Calculated properties

Q: What does r2SCAN+rVV10 on rescaled r2SCAN geometries give for the Clᵢ defect in cubic titanium carbide (TiC) [Fm-3m] (Cl takes a site of C and pushes that atom out, under 1 bar of Cl2, if no compound forms) (remark: not checked against measurements; the lowest interstitial has a host atom off its site, which may take a high barrier to reach)?
A: The log10 of the equilibrium concentration of dissolved Cl in atoms per host atom at 100 °C is -52.8, the log10 of the equilibrium concentration of dissolved Cl in atoms per host atom at 400 °C is -30.9 and the log10 of the equilibrium concentration of dissolved Cl in atoms per host atom at 800 °C is -20.6.

Task: estimate the RPBE on rescaled r2SCAN geometries result for the Clᵢ defect in tetragonal iridium oxide (IrO₂) [P4₂/mnm] (Cl takes a site of O and pushes that atom out, under 1 bar each of HCl and H2, if no compound forms) (remark: not checked against measurements).
Answer: log10 of the equilibrium concentration of dissolved Cl in atoms per host atom at 100 °C -101.1, log10 of the equilibrium concentration of dissolved Cl in atoms per host atom at 400 °C -58.1 and log10 of the equilibrium concentration of dissolved Cl in atoms per host atom at 800 °C -38.0

Task: estimate the PBEsol on rescaled r2SCAN geometries result for Cl bound to a monovacancy in hexagonal Hf [P6₃/mmc] (vacancies in equilibrium, under 1 bar each of HCl and H2, if no compound forms) (remark: not checked against measurements).
Answer: log10 of the equilibrium concentration of dissolved Cl in atoms per host atom at 100 °C -24.5, log10 of the equilibrium concentration of dissolved Cl in atoms per host atom at 400 °C -15.4 and log10 of the equilibrium concentration of dissolved Cl in atoms per host atom at 800 °C -11.1

Task: estimate the PBEsol on rescaled r2SCAN geometries result for the Clᵢ defect in hexagonal vanadium aluminum carbide (V₂AlC) [P6₃/mmc] (under 1 bar each of HCl and H2, if no compound forms) (remark: not checked against measurements).
Answer: log10 of the equilibrium concentration of dissolved Cl in atoms per host atom at 100 °C -59.0, log10 of the equilibrium concentration of dissolved Cl in atoms per host atom at 400 °C -35.4 and log10 of the equilibrium concentration of dissolved Cl in atoms per host atom at 800 °C -24.3